PET-MAD-S 1.6 (machine-learned potential) run on calcium cadmium phosphide CaCd2P2 in P-3m1, #164, (0001) in-plane biaxial strain of +1% finished: E(ε) − E(0) = 1.839 meV atom⁻¹, mean in-plane stress (negative in compression) = 1.289 GPa
DFT-r2SCAN run on Zn4Hg3Se3Te4 in R3m, +2% biaxial strain in the (0001) plane finished: E(ε) − E(0) = 5.704 meV atom⁻¹, mean in-plane stress (negative in compression) = 1.581 GPa